Computed values

Formula & Space group & System & Functional & Remark & Result \\
\hline
Mo & Im-3m & Pd on Mo's site at the 1/2⟨111⟩ screw dislocation, Burgers vector 1/2⟨111⟩, line along ⟨111⟩, one defect per 8.1 Å of line & DFT-PBEsol & - & Pd nearest-neighbour distance in bulk 2.75 Å; Lowdin charge of Pd, bulk 0.27 e \\
aqueous conversion of [CrF(OH)3(H2O)2]⁻ (octahedral, quartet) to [CrF(OH)3(H2O)]⁻ (square pyramidal, quartet) & - & mass-balanced with liquid-phase water & ωB97M-V/SMD//B3LYP-D4 with no outer waters & not checked against measurements & standard Gibbs energy change at 25 °C 18.6 kJ mol⁻¹ \\
amorphous Al$_2$O$_3$ with 7.2×10¹⁴ OH/cm² & - & reaction O-[C3H9Si]* + MoCp2H2 → O-MoH(C5H5)2* + [C3H9Si]H (MoCp2H2 = bis(cyclopentadienyl)dihydridomolybdenum) at a full inhibitor layer of (dimethylamino)trimethylsilane (bound by SiMe3(NMe2) + H* → SiC3H9* + C2H7N; 2.7 per nm²), less one molecule per cell,, surface cell area 1.11 nm², p = 10 Pa & transition-state theory on optB88-vdW//r²SCAN+rVV10 & not checked against measurements; from a constrained structure, not a true saddle; one patch of a glass that a learned potential made; the slab has a lower form; with estimated vibrations & base-10 logarithm of the per-site net rate in s⁻¹ at 150 °C, assuming no competing reactions -26.4; base-10 logarithm of the per-site net rate in s⁻¹ at 250 °C, assuming no competing reactions -21.5; base-10 logarithm of the per-site net rate in s⁻¹ at 350 °C, assuming no competing reactions -18.2 \\
reaction RuCp2* + H* → Ru(Cp)* + CpH* on Ru(10-11) & - & - & harmonic transition-state theory on r²SCAN+rVV10//rev-vdW-DF2 & the same calculation in rev-vdW-DF2 missed its lab check on barriers; the path may rise further; a lower path, on which other bonds change too, may exist; only an estimate, as no saddle converged & log10 k$_{fwd}$ (s⁻¹ per site, unit coverages) at 200 °C -3.7; log10 k$_{fwd}$ (s⁻¹ per site, unit coverages) at 300 °C -0.8; log10 k$_{fwd}$ (s⁻¹ per site, unit coverages) at 400 °C 1.2; log10 of the reverse rate constant in s⁻¹ at 300 °C, per site at unit coverages -22.0 \\
unsupported 6-cation-layer ZrO$_2$ (001) slab cleaved from the monoclinic P21/c phase & - & replacement of 3 O by 2 N at an areal density of 1 per 27 Å² on each face & r²SCAN+rVV10 & not checked against measurements & average bond length d$_{avg}$ in cation layer 1 from the surface (mean of both sides of the slab) 2.102 Å; average bond length d$_{avg}$ in cation layer 2 from the surface (mean of both sides of the slab) 2.140 Å; average bond length d$_{avg}$ in cation layer 3 from the surface (mean of both sides of the slab) 2.150 Å \\
gaseous Cu(hfac)(vtms) & - & name: (hexafluoroacetylacetonato)(vinyltrimethylsilane)copper & ωB97M-V//ωB97X-D3(BJ) & - & Cu 3d component of the MO emptied upon vertical ionization 50 %; O 2p component of the MO emptied upon vertical ionization 27 %; C 2p component of the MO emptied upon vertical ionization 17 %; hole-orbital RMS radius (vertical ionisation) 1.9 Å \\
interstitial B solute at the [001] Σ5 (310) symmetric tilt grain boundary in C1 CoSi$_2$ & - & one solute per 0.89 nm² of boundary area & DFT (r2SCAN) & not checked against measurements; the host has moments that may be an artifact; the fracture surfaces are metastable & effect of solute on work of separation, per solute atom, Rice-Wang (positive = cohesion-enhancing, negative = embrittling), ground-state solute site on either fracture surface -0.01 eV; work of separation with solute minus that without, per area (solute at the most stable site of either fracture surface) 0.00 J m⁻²; energy to transfer the solute from an interstitial site in bulk CoSi$_2$ to its most stable site on either fracture surface -2.70 eV \\
reaction Ni(CH$_2$CHCH$_2$)$_2$(g) + 2/3 Si$_3$H$_8$(g) → NiSi$_2$(s) + 2 CH$_3$CHCH$_2$(g) + 5/3 H$_2$(g) & - & - & ωB97M(2) with measured sublimation enthalpies and rev-vdW-DF2's formation energy of the solid & the same calculation in ωB97M-V missed its lab check & ΔH_298K for the reaction -2.15 eV \\
amorphous gallium zinc oxide with an atomic Ga:Zn ratio of 1:1 & - & H atom (neighbours Ga at 1.62 Å (which has 3 O), Zn at 1.93 Å (3 O); nearest O at 2.77 and 2.92 Å) at an O vacancy holding one H (charge 0; as H on metal; the missing O was bonded to 2 Ga and 1 Zn; nearest metals Zn at 1.8 Å, Ga at 1.9 Å, Ga at 2.1 Å, Zn at 3.4 Å and Ga at 3.5 Å) & DFT (r2SCAN) & a learned potential made the glass; this form is never the stable one in HSE06 & local s spin magnetization inside the PAW sphere 0.017 electrons \\
CH$_3$CH$_2$CH$_3$ adsorbate on Rh(211) & - & - & optB88-vdW//rev-vdW-DF2 & the same calculation in rev-vdW-DF2 missed its lab check on binding energies & Gibbs adsorption energy within the harmonic approximation at 200 °C and 10 Pa 0.56 eV; Gibbs adsorption energy within the harmonic approximation at 300 °C and 10 Pa 0.79 eV; Gibbs adsorption energy within the harmonic approximation at 400 °C and 10 Pa 1.02 eV \\
gaseous Rh(OH)2⁻ & - & anion of: dihydroxorhodium & ωB97M-V//ωB97X-D3(BJ) & - & GS spin multiplicity 3 \\
amorphous Ga-Zn oxide (Ga:Zn = 2:1) & - & Zn atom (bonded to 4 O at 1.91 to 2.09 Å), defect-free, quenched sample 1 & LAK on r²SCAN geometries & such values missed their lab check; a learned potential made the glass & ⁶⁷Zn NMR quadrupolar coupling parameter C_Q 27.8 MHz \\